With r2SCAN+rVV10, we obtain for perovskite-phase GdScO3 ((001) layer biaxially strained by -3%, P21/m space group, pseudocubic a axis no longer than b) (remark: not checked against measurements) an a-axis lattice constant of 3.831 Å, a unit cell parameter b of 3.831 Å, a cell length c of 4.065 Å, a V_cell/Z of 59.58 Å3, an average bond angle at anions shared by neighboring octahedra of 141.0 ° and a largest absolute difference between a cell angle and 90° of 2.9 °.
Calculations on lead-doped Hf0.5Zr0.5O2 in the polar Pca2_1 phase, Pb on 9.38% of cation sites with compensating V_O on 4.69% of O sites (fully relaxed, single Zr15Hf14Pb3O61 SQS) with LDA (remark: not checked against measurements) yield an a-axis lattice constant of 5.242 Å, a b-axis lattice parameter of 4.989 Å and a c-axis length of 5.078 Å.
With r²SCAN, we obtain for hexagonal AlN (layered, basal planes fixed flat) with site occupancies of 4.17% Be (cation) and 4.17% O (anion) (fully relaxed, single Al46Be2N46O2 SQS) (remark: not checked against measurements) an a-axis lattice constant of 3.285 Å and a c-axis length of 4.129 Å.
With GGA-PBEsol, we obtain for L12 CuAu3 a cell parameter a of 3.974 Å. Experiment gives it a = 3.985 Å (cP4).
Calculations on AlN, layered hexagonal, buckling suppressed by constraint, In dopant on 33.3% of cation sites (fully relaxed, single Al32In16N48 SQS) with r²SCAN (remark: not checked against measurements) yield an a-axis lattice constant of 3.429 Å and a c-axis length of 4.509 Å.
Calculations on calcium-doped ZrO2 in the polar Pca2_1 phase, Ca on 9.38% of cation sites with compensating V_O on 4.69% of O sites (fully relaxed, single Zr29Ca3O61 SQS) with GGA-PBEsol (remark: not checked against measurements; the polar phase is strongly distorted) yield an a-axis lattice constant of 5.213 Å, a b-axis lattice parameter of 5.098 Å and a c-axis length of 5.118 Å.
With LDA, we obtain for (Mg, Si)-codoped w-GaN with Mg on 16.7% and Si on 16.7% of cation sites (fully relaxed, single Ga32Mg8Si8N48 SQS) (remark: not checked against measurements) an a-axis lattice constant of 3.143 Å and a c-axis length of 5.093 Å.
With LDA, we obtain for a rutile TiO2 supercell (8 formula units) with 1 Te substituting for Ti (stress-free, space group C2/m, the ideal rutile cell's axes a ≤ b) (remark: not checked against measurements) an a-axis lattice constant of 4.598 Å, a unit cell parameter b of 4.598 Å, a cell length c of 2.977 Å, a V_cell/Z of 31.46 Å3 and a largest absolute difference between a cell angle and 90° of 0.4 °.
With r2SCAN+rVV10, we obtain for cubic rocksalt (B1) AlN with calcium and titanium substituting 4.17% and 4.17% of the cations, respectively (fully relaxed, single Al44Ca2Ti2N48 SQS) (remark: not checked against measurements) an a-axis lattice constant of 4.085 Å.
Calculations on planar-constrained hexagonal h-GaN with 4.17% of the cations replaced by Zn and 2.08% by Ta (fully relaxed, single Ga45Zn2TaN48 SQS) with LDA (remark: not checked against measurements) yield an a-axis lattice constant of 3.285 Å and a c-axis length of 4.686 Å.
Calculations on a face-centered cubic random alloy of composition Cu0.833Zn0.167 with r²SCAN yield a lattice parameter (a) of 3.610 Å, a ⟨r_Cu-Cu⟩, mean bond length of 2.548 Å, a Cu-Zn bond length (average) of 2.558 Å and a ⟨r_Zn-Zn⟩, mean bond length of 2.619 Å.
Calculations on planar-constrained hexagonal h-AlN with 8.33% of the cations replaced by Ca and 8.33% by Ge (fully relaxed, single Al40Ca4Ge4N48 SQS) with r2SCAN+rVV10 (remark: not checked against measurements) yield an a-axis lattice constant of 3.352 Å and a c-axis length of 4.223 Å.
With r2SCAN+rVV10, we obtain for the (11-20)-plane 180° domain wall of wz-Al0.958La0.042N (inversion domain boundary of armchair type, one random atomic arrangement on 240 sites, no configurational averaging) an a-axis lattice constant of the single-domain state of 3.138 Å and a c-axis length of the single-domain crystal of 5.031 Å.
Calculations on YRh3Si2 [Imma, orthorhombic] (axis convention c < a < b) with r²SCAN yield a cell parameter a of 7.134 Å, a unit-cell parameter b of 9.571 Å and a unit cell dimension c of 5.522 Å.
Calculations on zinc blende Al0.75Sc0.25N with Zn on 8.33% of the cation sites and O on 8.33% of the anion sites (stress-free, one quasi-random Al32Sc12Zn4N44O4 cell) with r²SCAN (remark: not checked against measurements) yield an a-axis lattice constant of 4.509 Å.
Calculations on wurtzite AlN doped with 4.17% Fe on the cation sites (fully relaxed, single Al46Fe2N48 SQS) with HSE (remark: not checked against measurements) yield an a-axis lattice constant of 3.110 Å and a c-axis length of 4.977 Å.
Calculations on layered hexagonal phase of Al0.75Sc0.25N with silicon on 18.8% of the cation sites and a compensating cation-vacancy concentration of 6.25% of those sites, constrained to stay flat (fully relaxed, single Al24Sc12Si9N48 SQS) with GGA-PBEsol (remark: not checked against measurements) yield an a-axis lattice constant of 3.367 Å and a c-axis length of 4.235 Å.
With r2SCAN+rVV10, we obtain for rutile TiO2 with 1 Mg_Ti and 1 V_O per 8-f.u. cell ((110) layer lattice-matched by strain to IrO2, lowest in energy of the arrangements tried, Cm space group, parent rutile cell axes with a ≤ b) (remark: not checked against measurements; for one orientation of the dopants) an a-axis lattice constant of 4.491 Å, a unit cell parameter b of 4.491 Å, a cell length c of 3.161 Å, a V_cell/Z of 31.86 Å3 and a largest absolute difference between a cell angle and 90° of 1.9 °.
Calculations on GaN, layered hexagonal, buckling suppressed by constraint, Y dopant on 41.7% of cation sites (fully relaxed, single Ga28Y20N48 SQS) with LDA (remark: not checked against measurements) yield an a-axis lattice constant of 3.590 Å and a c-axis length of 4.714 Å.
Calculations on Zn/W co-doped zinc-blende AlN (6.25% Zn and 2.08% W, as fractions of cation sites) (fully relaxed, single Al44Zn3WN48 SQS) with r2SCAN+rVV10 (remark: not checked against measurements) yield an a-axis lattice constant of 4.387 Å.
Calculations on (Sr, Sn)-codoped w-AlN with Sr on 4.17% and Sn on 4.17% of cation sites (fully relaxed, single Al44Sr2Sn2N48 SQS) with GGA-PBEsol (remark: not checked against measurements) yield an a-axis lattice constant of 3.163 Å and a c-axis length of 5.054 Å.
Calculations on Ru2Al3 [I4/mmm, tetragonal] (isostructural with Os2Al3) with RPBE yield a cell parameter a of 3.119 Å and a unit cell dimension c of 14.439 Å.
With GGA-PBEsol, we obtain for (Mg, Zr)-codoped w-AlN with Mg on 8.33% and Zr on 8.33% of cation sites ((0001) epitaxial film, +1% biaxial strain, alloy modeled by one Al40Mg4Zr4N48 SQS) (remark: not checked against measurements) an a-axis lattice constant of 3.214 Å and a c-axis length of 4.964 Å.
Calculations on Cd-doped rocksalt ZnO with 8.33% of the cation sites substituted (fully relaxed, single Zn44Cd4O48 SQS) with r²SCAN (remark: not checked against measurements) yield an a-axis lattice constant of 4.309 Å.